{"formula": "orthorhombic HfGeO4", "sg": "Cmmm, orthorhombic", "xc": "optB86b-vdW", "computed direct band gap [eV]": 1.466}
{"formula": "InS", "case": "sheet", "xc": "GGA-PBEsol", "EA [eV]": 3.8}
{"formula": "omega-Ti", "case": "(11-20) facet, 11.4 Å thick", "experimental value": "Ti (phase not stated): mean surface energy 1.7 J/m² (high temperature, printed temperature unit doubtful)", "xc": "EAM (force field)", "surface energy γ [J/m^2]": 1.2}
{"formula": "InGa2AlO6", "sg": "R3", "case": "neutral Ga vacancy (site 2 of 2), 40-atom cell", "xc": "GGA-PBEsol", "net spin magnetization integrated over the cell [μB]": 3, "highest spin magnetic moment among all atomic sites [μB]": 0.339}
{"formula": "zinc-blende BP", "case": "(110) facet, 16.1 Å thick", "xc": "GGA-PBE", "surface energy γ [J/m^2]": 2.0}
{"formula": "hexagonal ZnMg5", "sg": "P-62m, hexagonal", "xc": "GGA-PBEsol", "average DOS within approximately ±0.4 eV of the Fermi level [states/eV per atom]": 0.365, "Drude plasma energy ħω_p averaged over directions [eV]": 6.777, "unscreened plasma energy in the basal plane [eV]": 6.426, "c-axis unscreened plasma energy [eV]": 7.429, "orientationally averaged ρλ figure of merit [10⁻¹⁶ Ω m²]": 11.13, "resistivity–mean free path product in the basal plane [10⁻¹⁶ Ω m²]": 12.10}
{"formula": "monoclinic TaInS2Se2", "sg": "P2_1/c, monoclinic", "case": "(001) facet, 9.5 Å thick", "xc": "rev-vdW-DF2", "remark": "doubtful: it includes the strain energy of another functional's geometry", "surface energy γ [J/m^2]": 0.2}
{"formula": "monoclinic GeSiAs2O", "sg": "Cc, monoclinic", "case": "(010) facet, 12.7 Å thick", "xc": "PBE+D3(BJ)", "IP [eV]": 5.2}
{"formula": "tetragonal ordered Sn0.5Si0.5C", "sg": "I-42d, tetragonal", "case": "Ga substitutional on Sn, site fraction 1/8", "xc": "AM05", "remark": "doubtful: it includes the strain energy of another functional's geometry", "substitution energy E_sub [eV]": 0.4}
{"formula": "tetragonal Zr2N", "sg": "P4_2/mnm, tetragonal", "case": "(001) facet, 6.6 Å thick", "xc": "vdW-DF-cx", "average DOS within approximately ±0.2 eV of the Fermi level [states/eV per atom]": 0.947}
{"formula": "orthorhombic ordered Ge0.5Si0.5O2", "sg": "Cmmm, orthorhombic", "case": "(010) facet, 12.3 Å thick", "xc": "HSE06@PBE", "computed band gap Eg [eV]": 4.4}
{"formula": "rhombohedral VZrN2", "sg": "R-3m, rhombohedral", "case": "(10-10) facet, 3.6 Å thick", "xc": "GGA-PBEsol", "surface energy γ [J/m^2]": 2.2}